Computed values

Within DFT-LDA, GeHf2O8Si (I-4, #82) is found to have an effective mass of electrons of 1.20 m_e.